MgIn in P4/mmm, (101) surface, ending in MgIn over MgIn by r²SCAN => work function 3.81 eV